DFT results

Compound & System & Functional & Mean distance from F to 2 Si neighbours (for the defect's F) [Å] & Bond length Si-F (the shortest at the defect) [Å] \\
\hline
4H-silicon carbide & Si–F defect pair (Si_C–F_i), 4H structure, net charge +1, Cs-symmetric geometry & HSE06 at r²SCAN's lattice & 1.656 & 1.644 \\